Calculated properties

Within r²SCAN+rVV10, Se substituting for Cl (site 1 of 2) in Na4Cl3Br in Immm (under -0.75% of biaxial strain in the (100) plane, 8.33% Se) is found to have a total magnetization of the cell of 1 μ_B and a largest on-site spin moment of 0.494 μ_B.
zinc-blende gallium antimonide was studied in PET-MAD-S 1.6 (machine-learned potential), where its volume per atom equals 28.9 Å³ per atom.
Zn substituting for Al in BaAlSiH in P3m1 (1 in every 9, with +0.5% equibiaxial strain parallel to (0001) in the ordered crystal's frame) was studied in HSE06, where its largest on-site spin moment equals 0.084 μ_B.
Within HSE06, the sodium thorium fluoride Na2ThF6 in P-62m is found to have a calculated direct band gap of 9.163 eV.
Within r²SCAN+D3(BJ), monoclinic gallium telluride is found to have a directional harmonic mean hole mass ⟨1/mh*⟩⁻¹ of 0.372 mₑ. Experimentally, it has a hole mass of 1.34 m_e (monoclinic).
Within PBE+D3(BJ), a sheet of NbWS2Se2 in Cm (2 layers) is found to have a DOS within ~0.2 eV of EF of 0.534 states/eV per atom.
Within PET-OMat-S (machine-learned potential), a (001)-oriented surface of zirconium nickel arsenide ZrNi4As2 in P4_2/mnm (thickness t = 3.7 Å) is found to have a surface formation energy of 1.42 J/m².
A neutral Al vacancy (6-fold site) in theta-Al2O3 in C2/m (30-atom cell) was studied in PBEsol, where its total magnetization of the cell equals 3 μ_B and its largest on-site spin moment equals 0.429 μ_B.